First-principles data

Within SCAN, a freestanding sheet of Ga4TeSeS2 (remark: doubtful) is found to have an electron affinity of 4.07 eV. RbAuS (Cmcm) was studied in HSE, where its calculated Eg equals 2.89 eV. Within r2SCAN+D3(BJ), a freestanding sheet of Sb3GaSeS3Te2 (remark: doubtful) is found to have an electron affinity of 4.42 eV. Within GGA-PBE, a freestanding sheet of BiSb3Te6 is found to have an ionization potential (IP) of 5.11 eV. Within r²SCAN, the Nb2AlC MAX phase (10-10) surface (P63/mmc, No. 194) (8.1 Å film) is found to have a density of states within about 0.2 eV of the Fermi energy of 0.605 states/eV per atom. The (100) surface of rutile CrO2 (P42/mnm) (6.7 Å film) was studied in vdW-DF-cx, where its work function equals 6.01 eV. Within r²SCAN, Ca2CrWO8 (I-4m2, No. 119) is found to have a formation energy per atom of -2.68 eV per atom. A sheet of TaS2 was studied in GGA-PBEsol, where its work function equals 5.94 eV. A neutral P vacancy (V(P)) (next to 1 Ga and 3 In) in In2Ga3P3As2 (Cm, No. 8) (30-atom cell) was studied in revPBE (remark: doubtful), where its total spin magnetic moment of the cell equals 0.207 Bohr magnetons and its maximum atom-resolved spin moment equals 0.023 Bohr magnetons. A freestanding sheet of indium monotelluride (P63/mmc, No. 194) (2 layers) was studied in PBE+D3(BJ), where its electron affinity equals 4.08 eV. SrPbTi2O6 (Amm2, No. 38) was studied in GGA-PBEsol, where its lattice parameter a equals 3.893 Å, its b equals 7.777 Å and its cell parameter along the c axis equals 8.021 Å. Within SevenNet-l3i5 (machine-learned potential), As replacing Sn (As(Sn)) in GeSiCSn (P3m1, No. 156) (1 in 9) is found to have a substitutional energy of 0.49 eV. the ZrCoNiSi2 (1 0 0) surface (I-4m2, No. 119) (7.4 Å film) was studied in LDA, where its density of states within about 0.2 eV of the Fermi energy equals 0.837 states/eV per atom and its maximum atom-resolved spin moment equals 0.000 Bohr magnetons. Within PET-MAD-S 1.6 (machine-learned potential), GaAl2As2P (P3m1, No. 156) is found to have a formation energy per atom of -0.59 eV per atom. Within PET-MAD-S 1.6 (machine-learned potential), Pd2AuCu3Sn6 (R3) is found to have a formation energy per atom of -0.18 eV per atom. A freestanding sheet of Bi2OS2 (P4/nmm, No. 129) (2 layers) was studied in HSEsol, where its electron affinity equals 4.52 eV. Within HSE06@PBE, the AlGa5N6 (10-10) surface (P31m, No. 157) (4.8 Å film) is found to have an electron affinity of 3.91 eV. Within PBEsol+D3(BJ), Cd replacing Ga (Cd(Ga)) in InGaPSb (R3m, No. 160) (14.3% Cd) is found to have a density of states within about 0.4 eV of the Fermi energy of 0.140 states/eV per atom. A neutral Na vacancy (V(Na)) (site 2 of 2) in Na2Au2PbGe (Cm, No. 8) (24-atom cell) was studied in r²SCAN, where its density of states within about 0.4 eV of the Fermi energy equals 0.310 states/eV per atom. Within r2SCAN+D3(BJ), a freestanding sheet of Sn2AsPCl2 (Pm, No. 6) (2 layers) is found to have a cleaving energy of 0.30 J/m^2. GaAlO3 (R32, No. 155) was studied in revPBE, where its volume equals 9.6 Å³/atom. Within SCAN, the (11-20) surface of TlGaPAs (R3m) (6.2 Å film) (remark: doubtful: it includes the strain energy of another functional's geometry) is found to have a surface energy σ of 0.60 J/m^2. the BaHfN2 (11-20) surface (R3m, No. 160) (7.3 Å film) was studied in PET-OMat-S (machine-learned potential), where its surface energy σ equals 0.67 J/m^2. Br substituting for Se (next to 3 Zr) in HfZrSe4 (P-3m1) (under +1.5% of biaxial strain in the (0001) plane, 25% Br) was studied in rev-vdW-DF2, where its lattice parameter a equals 3.784 Å, its cell parameter along the c axis equals 12.45 Å, its mean dopant-site bond length (CN = 3) equals 2.815 Å and its per-atom volume change ΔV/V0 equals 1.571 %.